Simulation summary

We ran r2SCAN+rVV10 on α-Cs3Sb2Cl9 [P-3m1] and found that its electron density of states mass is 2.6 m_e, its effective density of conduction states at 300 K is 1e+20 per cm³, its distance to the next conduction band is 0.00 eV, its hole mass is 0.91 m_e, its hole density of states mass is 1.1 m_e and its effective density of valence states at 300 K is 2.7e+19 per cm³.